Computed values

Ti_Al at the Σ3 (112)[1-10] STGB in CsCl-type RhAl (one solute atom per 0.87 nm²) was studied in PBEsol (remark: not checked against measurements), where its impurity segregation energy at the most favourable site with respect to a substitutional lattice site in bulk RhAl (negative = exothermic) equals -0.21 eV.